Calculated properties

HSE gives Sc2O2S (space group No. 164) a calculated band-gap energy of 3.21 eV.

Stillinger-Weber (force field) predicts that Zn3CdSeTe3 (space group No. 38) (under biaxial strain of -0.5% in the (010) plane) has a cell volume per atom of 28.1 A^3/atom.

HSE predicts that Ca4SeTe3 (space group No. 65) has a calculated minimum direct band gap of 2.329 eV.

r²SCAN+rVV10 gives Cd2Ti (space group No. 129) (at the lattice parameters of TiAg2) an electronic DOS in a window of about ±0.2 eV centered on the Fermi energy of 0.626 states/eV per atom.

revPBE0 predicts that ZnHg2Cd2Te5 (space group No. 8) has a calculated band-gap energy of 1.48 eV.

r²SCAN predicts that Zn3CdTe4 (space group No. 115) has a lattice constant a of 4.390 angstrom, a c-axis lattice parameter of 12.51 angstrom, a volumetric mass density of 5.639 g/cm3 and an average nearest-neighbor distance of 2.676 angstrom.

HSE12s gives InCuTi2 (space group No. 123) a calculated band-gap energy of 0.00 eV.

r²SCAN+D3(BJ) gives ThLi2Br6 (space group No. 162) a lowest ω_opt(Γ) (< 0 if imaginary) of 43.62 cm-1.